compound, system, functional, shortest distance from the central boron atom to a ligand bromine atom [Å], longest B–Br distance from the central atom to a ligand [Å], B–N distance [Å], narrowest Br–B–Br angle [deg], largest bromine–boron–bromine bond angle [deg], smallest angle subtended at boron by its bromine and nitrogen neighbours [deg]
gaseous BBr3(NHMe2), name: tribromo(dimethylamine)boron, ωB97X-D3(BJ), 1.986, 1.997, 1.620, 109, 112, 107